Computed values

At the r2SCAN level, monoclinic Ca₂GaIrO₆ (P2₁/c) shows a sizes of spin moments (with spin-orbit coupling, Ir) of 0.68 μB.

At the r2SCAN level, hexagonal Am(CO₃)F (P6̄2m) shows a mean Bader basin volume (Am) of 16.6 Å³, a mean Bader basin volume (C) of 3.0 Å³, a mean Bader basin volume (O) of 13.1 Å³ and a mean Bader basin volume (F) of 11.8 Å³.

According to HSE06, trigonal YCrSeO₆ (P3̄1c) has a calculated band gap of 3.8 eV.

At the r2SCAN+rVV10 level, CuMnSb2Se5 (Cmc21) shows an electrons per atom (filled shells, Sb 5p) of 2.5, an electrons per atom (filled shells, Se 4p) of 4.6 and a band centre from the Fermi level (filled shells, Se 4p) of -3.11 eV.

According to r2SCAN, trigonal HfNiAuAl (P3̄m1) has an absorption of a small sphere in water (400 to 700 nm) of 12 μm²/μm³ and an absorption of a small sphere in water (700 to 1350 nm) of 6.2 μm²/μm³.

At the r2SCAN+rVV10 shifted to the HSE06 gap level, CsK3Ag2As2 (Pm) shows a refractive index at 589 nm (at 36° from c) of 2.76, a refractive index at 589 nm (at 51° from a) of 3.37 and a refractive index at 589 nm (along b) of 3.78.

According to r2SCAN+rVV10, ZnTe (F-43m) has a mean Bader charge (Zn) of 0.59 e and a mean Bader charge (Te) of -0.59 e.

According to r2SCAN, Y2Cu2Zn (P4/mbm) has a volume of 20 Å³ per atom.

At the r2SCAN level, monoclinic Pd₂GeSb (P2₁/c) shows an electrons per atom (filled shells, Pd 4d) of 9.3, a band centre from the Fermi level (filled shells, Pd 4d) of -3.78 eV, an electrons per atom (filled shells, Ge 4s) of 1.5, a band centre from the Fermi level (filled shells, Ge 4s) of -8.82 eV, an electrons per atom (filled shells, Ge 4p) of 2.6 and a band centre from the Fermi level (filled shells, Ge 4p) of -3.75 eV.

At the r2SCAN level, cubic MgCoRhGa (F4̄3m) shows a net magnetic moment of 0.0 μB per atom.

At the r2SCAN level, FeNi3 (Cmmm) shows an elastic constant (C44) of 134 GPa, an elastic constant (C55) of 51.4 GPa and an elastic constant (C66) of 139 GPa.

According to r2SCAN, HfNi4Rh (F-43m) has a plasma frequency of 3.16 eV, a rms Fermi velocity of 2.35 ×10⁵ m/s, a resistivity times mean free path of 12.8 ×10⁻¹⁶ Ω m² and a spin polarisation of current of -1 %.

According to r2SCAN+rVV10, rhombohedral Cs₃Ce₃ThSe₈ (R3̄m) has a magnetisation of 0.021 T.

According to r2SCAN, Y20Sn12C (P2/m) has a mean Bader basin volume (Y) of 19.3 Å³, a mean Bader basin volume (Sn) of 42.1 Å³ and a mean Bader basin volume (C) of 23.2 Å³.

At the r2SCAN level, Zr4CoSi (P4/mcc) shows a permittivity at 633 nm (ε1) of -2.2 and a permittivity at 633 nm (ε2) of 23.

At the r2SCAN level, Sc6Al2ON (Fm-3m) shows a nearest neighbours (Sc–N) of 2.18 Å, a nearest neighbours (Sc–O) of 2.21 Å and a nearest neighbours (Sc–Al) of 3.10 Å.